Compound	Symmetry	System	Theory	Remark	Result
α-In2Se3-type monolayer of Ga2S3 in its polar form	-	the polar form is taken with its fourfold metal below and sixfold above, in an applied vertical field D/ε0, positive upward, atoms held fixed	HSE06 on r2SCAN+rVV10 geometries	not checked against measurements	out-of-plane electronic sheet polarizability divided by ε_0 (slope of the potential step as a function of field) 7.31 Å
Si(CH3)3-OSi(OH)3 (a model compound for silanized oxides or low-k films) undergoing Si–O cleavage by NH2O⁻ in aqueous medium	-	3 extra explicit H2O, [etchant] = 1 M, associative pathway	ωB97M-V/SMD//B3LYP-D4	this method missed its lab check	maximum Gibbs energy rise from the reactants or any minimum to a later transition state at 25 °C 90.7 kJ/mol; log10 of the Eyring rate constant per bond (s⁻¹) at 25 °C and 1 M etchant -3.1; base-10 logarithm of the second-order rate constant per bond in L/(mol·s) from the Eyring equation at 25 °C and infinite dilution 1.3
Cu2O(100) with 5.6×10¹⁴ cm⁻² bridging OH (copper native oxide model)	-	reaction Hf(NMe2)4 → Hf(NMe2)3* + NMe2* (Hf(NMe2)4 = tetrakis(dimethylamido)hafnium) at a full inhibitor layer of butylphosphonic acid (bound by BuPO3H2 + OH* → PC4H10O3* + H2O; 5.6 per nm²), less one molecule per cell,, surface cell area 1.43 nm², p = 10 Pa	transition-state theory on optB88-vdW//r2SCAN+rVV10	not checked against measurements; from a constrained structure, not a true saddle; the final products' energy is unknown; the reference layer relaxed to a lower form; with estimated vibrations	lg(r_net / s⁻¹) per site, competing pathways excluded, T = 150 °C -92.7; lg(r_net / s⁻¹) per site, competing pathways excluded, T = 250 °C -76.0; lg(r_net / s⁻¹) per site, competing pathways excluded, T = 350 °C -64.6
TiSi2	Cmcm	Ni on Si's site, the 4c Si site whose nearest neighbor is Si at 2.51 Å	RPBE	not checked against measurements	defect formation energy relative to the lowest-energy Ni site at the Ti-rich limit where a native defect becomes spontaneous 0.00 eV; defect formation energy relative to the lowest-energy Ni site at the Si-rich limit where a native defect becomes spontaneous 0.25 eV; defect formation energy relative to the lowest-energy Ni site, with chemical potentials halfway between their extremes 0.00 eV
gaseous TaF5(OH2)	-	name: aquapentafluorotantalum	PBE0-D3(BJ)//ωB97X-D3(BJ)	not checked against measurements	ionization energy without geometry relaxation 13.53 eV; adiabatic IE with rearrangement upon ionization 11.65 eV; vertical EA 0.40 eV; EA (adiabatic) 0.61 eV; negative-ion vertical detachment energy 1.87 eV
Ge substituting for Ga in free-standing monolayer GaTe	-	-	r2SCAN+rVV10	such values missed their lab check	charge-state transition level (+/0) referenced to the VBM 1.09 eV; charge-state transition level (+/0) under the CBM 0.75 eV; (+1/0) charge transition level relative to the vacuum level -4.44 eV; charge-state transition level (0/−) referenced to the VBM 1.63 eV; charge-state transition level (0/−) under the CBM 0.22 eV; (0/-1) charge transition level relative to the vacuum level -3.91 eV
NiCl2(10-14)	-	reaction Ni(hfac)* + Cl* → Ni vacancy + NiCl(hfac)(g) at a top Ni atom (originally bonded to 5 Cl), 1.44 nm² cell	r2SCAN+rVV10	not checked against measurements	desorption energy of the volatile etch product 2.81 eV
amorphous oxide with a metal composition of In:Ga:Zn = 2:2:1	-	O atom (bonded to 2 In and 1 Ga; 3.18 Å from the defect) at interstitial H (charge -1; as a hydroxyl; nearest metals Ga at 2.4 Å, Zn at 2.6 Å, Zn at 2.6 Å, In at 2.8 Å and Ga at 2.9 Å)	HSE06 on r2SCAN geometries	such values missed their lab check; a learned potential made the glass; it may ionize in a larger cell; metals trap two of the electrons, and in HSE06 such forms are almost never as stable as charge +1; the sign means little, as η is near 1	electric quadrupole coupling constant C_Q of the O-17 nucleus 5.78 MHz
Si	Fd-3m	1/2[1-10](111) slip, shuffle set	r²SCAN	-	Burgers vector magnitude of the slip 3.850 Å
CCO adsorbed on Rh(211) precovered with 5.6 O per nm²	-	1.07 nm² cell	rev-vdW-DF2	the search may have missed a lower arrangement of the layer	smallest bond length between C of the adsorbate and Rh of the surface 2.06 Å; d(C–C) in the adsorbate 1.47 Å; d(C–O) in the adsorbate 1.19 Å
near-interface oxygen vacancy in a-SiO2/a-InGaZnO4, structural model 2	-	interface 1, depth 1.7 Å into a-SiO2, 2 silicon neighbors	r²SCAN	one site in one model; one charge is only metastable; a nearby site is lower; a lower state of another sort isn't counted; includes a wider rearrangement of the stack; not converged with the cell's size; the same calculation in HSE06 missed its lab check	thermodynamic transition level ε(+2/+1) relative to the valence band maximum of amorphous InGaZnO4 1.70 eV
a (111) superlattice of perovskite SrTiO3 and BaZrO3	-	3 and 1 cation planes in turn, stress-free, space group P1	GGA-PBEsol	not checked against measurements; its symmetry isn't settled	lowest zone-center optical phonon frequency of the 40-atom cell without LO-TO splitting 28 cm^-1; maximum optical phonon frequency at Γ (40-atom cell, LO–TO splitting neglected) 818 cm^-1
Ga1 In1 O4 Zn1	P2/m	Rh incorporated on the Ga sublattice, Ga and Zn ordered in rows, charge +1, spin 1/2, about Cs symmetry, nucleus: O with 1 Rh at 1.99 Å and 3 In at 2.22 to 2.28 Å, 1.99 Å from the atom with the most spin	HSE	-	isotropic part of the ¹⁷O hyperfine tensor -1.34 MHz; anisotropic ¹⁷O hyperfine coupling constant b (A∥ = a + 2b) -1.91 MHz; ¹⁷O quadrupolar coupling constant C_Q -4.52 MHz; electric field gradient asymmetry parameter 0.07; atomic spin population (Voronoi partitioning) 0.001 electrons; atomic p spin population ρ_p (PAW sphere) -0.001 electrons
CoSi2	Fm-3m	free-standing 0.71 nm thick (100) film, 5 atomic layers, both faces Si-terminated, 300 K, current along [011]	RPBE on rescaled r2SCAN geometries	not checked against measurements	G_ball/W 6.18 G₀/nm; specific ballistic conductance G_b/A 0.667 ×10¹⁵ S/m²; Sharvin conductance per unit area relative to the bulk value 0.852; conductivity relative to bulk at the same constant relaxation time 0.763
O-site vacancy in amorphous quaternary In–Ga–Zn–O, In:Ga:Zn = 2:1:3	-	sample #7, 162 atoms	HSE06 (relaxed in HSE06) + transition-state theory with r2SCAN prefactors	a learned potential made the glass; not checked against measurements	activation energy for defect diffusion (charge +2, 100–400 °C) 1.40 eV; log10 of the diffusion pre-exponential factor D_0 in cm²/s, charge state +2, 100 to 400 °C -1.1
clean Mo(110) compared with amorphous SiO2 with an OH density of 4.1 nm⁻²	-	initial uptake of Mo(CO)6 after the inhibitor benzotriazole (100 Pa; a full layer wherever it stays), at 10 Pa precursor	transition-state theory on rev-vdW-DF2//r2SCAN+rVV10 (no better than guessing on published processes)	this method missed its lab check on sticking probabilities; first steps on ideal surfaces, not a film's selectivity; one patch of a glass that a learned potential made; the limits are for a further step that takes 1 s or no time; the slab has a lower form; this approach missed its lab check on selectivity; uptake on Mo(110) is rough; uptake on SiO2 may be too low	lower bound on the base-10 logarithm of the uptake rate on Mo(110) relative to SiO2 at 250 °C 10.0; lower bound on the base-10 logarithm of the uptake rate on Mo(110) relative to SiO2 at 350 °C 6.1; upper limit of the log10 uptake-rate ratio Mo(110)/SiO2 at 250 °C 13.4; upper limit of the log10 uptake-rate ratio Mo(110)/SiO2 at 350 °C 11.6
gas-phase reaction WO2Cl2 → WOCl2 + O	-	-	CCSD(T)//PBE0-D3(BJ)	not checked against measurements; a ground state's spin is unsure	BDE_298 681.8 kJ/mol
adsorbed NH2NH on Mo(110) with preadsorbed O at 10.7 atoms/nm²	-	in-plane cell area 1.12 nm²	rev-vdW-DF2	the layer has a lower arrangement that the search missed	smallest bond length between N of the adsorbate and Mo of the surface 2.11 Å; d(N–H) in the adsorbate 1.03 Å; d(N–N) in the adsorbate 1.44 Å
Ru_2 cluster adsorbed on W(110)	-	lowest-energy structure lying parallel to the surface	r2SCAN+rVV10	-	closest Ru···Ru contact within the cluster 2.87 Å; distance to the nearest surface W atom 2.39 Å; net atomic charge summed over the cluster, Bader method -1.14 e; μ_spin(cluster), Hirshfeld 0.6 μ_B; binding energy of the cluster to the surface, relative to the free cluster in the same frozen geometry (positive if bound) 11.56 eV
the reaction Ti(N(CH3)2)2Cl2* + Al(N(CH3)2)2* → Al(N(CH3)2)2Cl* + Ti(N(CH3)2)2Cl* on Al-terminated γ-TiAl(110)	-	-	optB88-vdW//rev-vdW-DF2	the same calculation in rev-vdW-DF2 missed its lab check; close to its periodic image, so may depend on the cell's size; a lower minimum lies just before the saddle	E_act vs. separately adsorbed reactants 0.47 eV
4H-SiC	-	Se incorporated on the C sublattice, at a hexagonal (h) C lattice site, total spin moment 1 μB in the +1 charge state and 0 μB in the 0 charge state	HSE	such barriers missed their lab check, and real ones can be far lower	E_b (Marcus), electron capture, q = +1 0.00 eV; classical hole capture barrier at charge 0 from the configuration coordinate diagram 2.23 eV
near-interfacial H_i defect in an a-HfO2/a-InGaZn4O7 stack	-	d = 3.4 Å from interface 1 into a-InGaZn4O7, bonding: 1 O (q = +1), 2 Zn (q = -1), E_F = VBM of a-InGaZn4O7, reference: molecular H2	HISS	one site in one model; a charge may be bound only by the small cell; not checked against measurements	defect formation energy in charge state 0 2.57 eV
interstitial H in non-crystalline Ga2O3	-	q = 0, O–H group with O–Ga = 1.91, 2.02, 2.33 Å and H···O = 2.7 Å to the next O	r²SCAN	a learned potential made the glass	d_O-H 0.996 Å; Q_B(H) 0.48 e
wurtzite Al0.75Sc0.25N with Gd on 4.17% of the cation sites	-	stress-free, one quasi-random Al34Sc12Gd2N48 cell	HSE	the same calculation in r2SCAN+rVV10 missed its lab check	thickness-mode electromechanical coupling coefficient kt² 15.6 %